We ran GGA-PBEsol on C1 N2 Ti2 V1 [P3m1, No. 156] and found that its bulk modulus is 303 GPa.
When the (0001) surface of heazlewoodite (Ni3S2) (slab thickness = 9.3 Å) is calculated with GGA-PBEsol, the work function is 5.3 eV.
When the (110) Pt1 Y2 Zn1 surface [P4/mmm, No. 123] (slab thickness = 12.6 Å) is calculated with LDA, the work function is 3.7 eV.
We ran rSCAN on a neutral Ti-on-Nb antisite in TiNbO4 [P-421m] (24-atom cell) (remark: doubtful) and found that its density of states within about 0.4 eV of the Fermi level is 0.450 states/eV per atom.
When a neutral Te vacancy (site 5 of 6) in Bi3SbTe6 [Cm] (30-atom cell) is calculated with PBE+D3(BJ), the mean outward shift of the defect site's first shell of neighbours is -0.153 Å and the largest shift of a host atom is 0.333 Å.
When TaNbSi [P3m1] is calculated with GGA-PBE, the lowest optical phonon at the zone centre (negative if imaginary) is 131.4 cm⁻¹.
When the Li_Sn^0 defect (site 1 of 2) in Li1 O6 Sb1 Sn2 [R3, No. 146] (30-site supercell, all Δμ = 0 relative to the elemental phases) is calculated with GGA-PBE (remark: doubtful), the defect formation energy is -0.7 eV.
When Al2 As1 In6 Sb7 [Cm, No. 8] is calculated with PBEsol0 (remark: doubtful: it includes the strain energy of another functional's geometry), the energy of mixing from In8Sb7As and Al8Sb7As in the Fmm2 structure is 2.216 meV/atom.
We ran GGA-PBE on the V_Ga^0 defect in MAX-phase Nb2GaC (32-site supercell, all Δμ = 0 relative to the elemental phases) and found that its defect formation energy is 2.6 eV.
We ran LDA on Ga4 S2 Se1 Te1 [Cm, No. 8] (remark: doubtful: it includes the strain energy of another functional's geometry) and found that its energy of formation is -0.5 eV per atom.
We ran GGA-PBE on the Ru_Ni^0 defect in Ge2 Ni1 Pd2 Ru1 [P-4m2, No. 115] (24 atoms/cell) and found that its density of states within about 0.4 eV of the Fermi level is 0.773 states/eV per atom.
When the (100) Cr2 N2 Nb1 W1 surface [P4/nmm, No. 129] (slab thickness = 6.0 Å) is calculated with GGA-PBE (remark: doubtful), the mean distance to the nearest neighbour is 1.951 Å, the distance between the film's outermost nuclei is 5.018 Å and the shortest distance between two atoms is 1.835 Å.
We ran r²SCAN on Pb2 Se1 Te1 [Cm, No. 8] and found that its volume is 33 Å³ per atom.
When a sheet of Sn3S5Se [R3] (3 layers) is calculated with rSCAN (remark: doubtful), the electron affinity is 5.5 eV.
When the (001) C54 TiSi2 surface [Fddd, No. 70] (slab thickness = 8.6 Å) is calculated with GGA-PBE, the work function is 3.7 eV. When TiSi2 (Fddd) is measured, the work function is 4 eV.
We ran TPSS on the (111) antifluorite K2S surface (slab thickness = 12.7 Å) and found that its calculated smallest direct gap is 2.407 eV.
We ran GGA-PBE on the (11-20) Mo1 N2 Nb1 surface [P3m1, No. 156] (slab thickness = 5.8 Å) and found that its calculated band gap is 0.0 eV.
We ran GGA-PBEsol on AuIn4 [I4/mmm] and found that its density of states within about 0.4 eV of the Fermi level is 0.404 states/eV per atom.
We ran GGA-PBE on the (11-20) surface of Ni2Al5 [R-3m] (7.1 Å film) and found that its density of states within about 0.2 eV of the Fermi level is 0.539 states/eV per atom.
When Ni6AsP2 [P-6] is calculated with GGA-PBE (remark: doubtful: it includes the strain energy of another functional's geometry), the energy of mixing from Ni2P and Ni2As in the P-62m structure is -15.75 meV/atom.
When the (001) wolframite InTaO4 surface [P2/c, No. 13] (slab thickness = 10.3 Å) is calculated with GGA-PBEsol, the calculated band gap is 2.8 eV.
When Ge1 Mg2 O6 Ti1 [R3, No. 146] is calculated with MS2 (remark: doubtful: it includes the strain energy of another functional's geometry), the energy of mixing from MgTiO3 and MgGeO3 in the R-3 structure is 24.97 meV/atom.
We ran r²SCAN on the (111) Ba2 Si1 surface [Fm-3m, No. 225] (slab thickness = 18.5 Å) and found that its ionization potential is 1.9 eV.
We ran MACE-MPA-0+D3(BJ) (machine-learned potential) on Ge1 O4 Sn1 [P2_1/c, No. 14] and found that its energy of formation is -1.9 eV per atom.
We ran GGA-PBEsol on the (11-20) Ag1 Ga1 Se1 Te1 surface [P3m1, No. 156] (slab thickness = 7.7 Å) and found that its ionization potential is 5.4 eV.
When the (100) Bi1 Sb1 Se3 surface [Pnma, No. 62] (slab thickness = 17.4 Å) is calculated with GGA-PBE, the mean distance to the nearest neighbour is 2.722 Å, the distance between the film's outermost nuclei is 18.36 Å and the shortest distance between two atoms is 2.591 Å.
When the (010) C5 Hf1 Nb2 Ta2 surface [Cm, No. 8] (slab thickness = 8.9 Å) is calculated with GGA-PBE, the work function is 3.6 eV.
When the Sb_Ge defect (site 2 of 3) in Ge7 Si1 [R3, No. 146] (3.57% Sb-doped) is calculated with GGA-PBEsol, the lattice constant a is 9.810 Å, the lattice constant c is 6.018 Å, the mean distance from the doped site to its 4 nearest neighbours is 2.657 Å and the change in volume per atom is 1.702 %.
When a sheet of ZrF2 is calculated with PBEsol+SOC, the ionization potential is 4.2 eV.
We ran PET-MAD-S 1.6 (machine-learned potential) on Ba1 I3 Rb1 [Pnma, No. 62] and found that its bulk modulus is 13 GPa.
When Ni substituting for Cu in CuGaI4 [I-4] (1 in 5) is calculated with GGA-PBEsol (remark: doubtful), the substitution energy is 0.9 eV.
When the (0001) Ga3 Pt2 surface [P-3m1, No. 164] (slab thickness = 10.4 Å) is calculated with WC (remark: doubtful), the density of states within about 0.2 eV of the Fermi level is 0.195 states/eV per atom.